Calculated properties

r²SCAN0 run on Rb2FrI2Br in Cm finished: calculated direct band gap = 5.608 eV